When PdNi3GeSi3 (Pm) (-1% biaxial strain in the (100) plane) is calculated with WC, the density of states within about 0.2 eV of the Fermi energy is 0.267 states/eV per atom. We ran MS2 on CoNbO4 (Cmmm) (pressure: 15 GPa) and found that its density of states within about 0.2 eV of the Fermi energy is 0.101 states/eV per atom. We ran r²SCAN on Co2Ge (P63/mmc) (at 6 GPa) and found that its density of states within about 0.2 eV of the Fermi energy is 0.866 states/eV per atom. When WVC2 (Pmm2) (+2.4% shear strain between [001] and [100]) is calculated with r²SCAN, the density of states within about 0.2 eV of the Fermi energy is 0.729 states/eV per atom, the avg. Fermi velocity vF is 2.920 10⁵ m/s, the total energy per atom referenced to zero strain is 3.037 meV/atom and the tangential stress is 4.113 GPa. We ran WC on CaIr2 (Fd-3m) (in the SrIr2 lattice) and found that its density of states within about 0.2 eV of the Fermi energy is 1.110 states/eV per atom. We ran PBE+SOC on β′-AgZn (Pm-3m) (+2% uniaxial strain along [111], other dimensions held) and found that its density of states within about 0.2 eV of the Fermi energy is 0.243 states/eV per atom and its avg. Fermi velocity vF is 14.67 10⁵ m/s. We ran GGA-PBEsol on CoCu (Pm-3m) and found that its density of states within about 0.2 eV of the Fermi energy is 0.866 states/eV per atom, its avg. Fermi velocity vF is 3.265 10⁵ m/s, its spin polarization ratio near the Fermi energy is -69.22 %, its maximum site-projected spin moment is 1.407 Bohr magnetons and its structural energy difference relative to the Cm form is 136.4 meV/atom. When Pt3PdZn4 (Pmm2) is calculated with GGA-PBE, the density of states within about 0.2 eV of the Fermi energy is 0.236 states/eV per atom.